DFT results

Task: estimate the PBEsol+DMFT result for Mn2CuGaN in P4/mmm (remark: not the ground state).
Answer: largest lasting magnetic moment of any d shell in the paramagnetic regime 3.005 Bohr magnetons and largest instantaneous d-shell magnetic moment 3.287 Bohr magnetons